Simulation summary

formula & symmetry & case & theory & remark & result \\
\hline
NaLiS2 & I-4m2 & - & MACE-MPA-0 (machine-learned potential) & - & cell volume per atom 25 Å³ per atom \\
PtAu & Cmmm & - & EAM (force field) & - & cell volume per atom 16 Å³ per atom \\
AgH4WNS4 & I-4 & Si substituting for N, 1 in 4 & rev-vdW-DF2 & - & substitution energy 3.4 eV \\
monoclinic Ga$_{5}$InSe$_{2}$S$_{4}$ & Cm & free-standing 2D crystal, thickness 1 layer & rVV10 & - & formation energy -0.6 eV/atom \\
monoclinic Pd$_{2}$Pt$_{3}$Fe$_{4}$ & C2/m & - & PBEsol & - & isotropic aggregate V$_{P}$ 4.927 km/s; transverse sound velocity v$_{t}$ of the polycrystalline aggregate 2.528 km/s; θ$_{D}$^el 353.4 K \\
Cs2MoBr6 & Fm-3m & Al substituting for Mo, 1 in 4 & PBEsol+DMFT & - & largest long-lived d-shell local moment in the paramagnetic state 1.644 Bohr magnetons; max. instantaneous d moment 2.178 Bohr magnetons \\
orthorhombic Cu$_{5}$Pd$_{3}$ & Cmmm & - & LDA & doubtful: it includes the strain energy of another functional's geometry & formation energy -0.1 eV/atom \\
Hg2Mo2Ni3Ir & I4mm & - & r²SCAN & - & formation energy 0.1 eV/atom \\
Cd8Se5Te3 & P3m1 & neutral Se vacancy (site 3 of 5), 48-atom cell, from the pure elements & PBEsol & - & E$_{f}$ 2.7 eV \\
tetragonal Y$_{2}$CaO$_{2}$ & I4/mmm & (100) surface, thickness t = 9.7 Å & HSE06 & - & work function φ 2.5 eV \\
monoclinic HfTeSe$_{4}$ & P2/m & free-standing 2D crystal, thickness 1 layer & vdW-DF2 & - & effective mass of electrons 0.16 m_0 \\
SbVO4 & I41md & neutral O vacancy (next to 2 Sb and 1 V), 24-atom cell, from the pure elements & PBEsol & - & E$_{f}$ 2.5 eV \\